| Compound | Symmetry | System | Method | Remark | Result | observed |
|---|---|---|---|---|---|---|
| Cu6SeS5 | Cm | - | PBEsol | - | V/N 16.7 Å3/atom | - |
| Ag2AuSn | P3m1 | - | SCAN | doubtful | density of states within about 0.2 eV of the Fermi energy 0.292 states/eV per atom | - |
| La2PbSnO6 | R-3 | - | PBE | - | cell parameter a 6.220 Å; cell parameter along the c axis 14.84 Å; ρ_calc 7.011 g cm⁻³; average nearest-neighbour interatomic distance 2.207 Å | - |
| Co1 F11 Na1 Zr2 | C2/m, #12 | uniaxially strained by -2% along [010] | PET-OMat-S (machine-learned potential) | - | energy difference ΔE with respect to the unstrained lattice 2.320 meV/atom; tension-positive uniaxial stress -2.578 GPa | - |
| ordered In0.5Ga0.5P0.75As0.25 | R3m, #160 | uniaxially strained by +2% along [0001] | LDA | - | V/N 23.4 Å3/atom | - |
| IrS2 | Pa-3 | - | PW91 | - | density of states within about 0.4 eV of the Fermi energy 0.694 states/eV per atom | - |
| NaFeAs | P4/nmm | +2% uniaxial strain along [001] | r2SCAN | doubtful | V/N 17.5 Å3/atom | - |
| D022 TiAl3 | I4/mmm, #139 | - | r2SCAN | - | formation energy per atom -0.44 eV per atom | formation enthalpy -145.6 kJ/mol (300 K) |
| La1 N3 O6 | R3m, #160 | - | PBEsol | - | V/N 13.1 Å3/atom | - |
| Fe1 Ni1 | I4_1/amd, #141 | - | r2SCAN | - | theoretical energy band gap 0.00 eV | - |
| Hf2TiCN2 | P3m1 | - | PBE | - | formation energy per atom -1.49 eV per atom | - |
| MoS2 | - | sheet, +0.8% biaxial strain in its plane | PBE | - | EA 4.33 eV | - |
| Ca1 Hf2 O6 Pb1 | P4/mmm, #123 | - | SevenNet-l3i5 (machine-learned potential) | without LO-TO splitting | highest phonon wavenumber at q = 0 (without LO–TO splitting) 810 cm⁻¹ | - |
| MoSnS3Se | P3m1 | on the lattice of MoReS3Se | PBE+D3(BJ) | - | theoretical energy band gap 0.00 eV | - |
| ordered Sr0.5Ca0.5SnO3 | Fm-3m, #225 | under 7.5 GPa | r2SCAN | - | me* 0.26 m₀ | - |
| C2 Sn1 Ti1 | R-3m, #166 | - | SevenNet-l3i5 (machine-learned potential) | - | G_Hill 121.9 GPa; modulus of elasticity (Hill average) 309.9 GPa; c11 417.8 GPa; c12 151.8 GPa; c13 123.6 GPa; c33 400.4 GPa | - |